- cubic Al₂CoIr (110) surface (Fm3̄m), 16.5 Å slab: DFT-PBEsol work function Φ 5.0 eV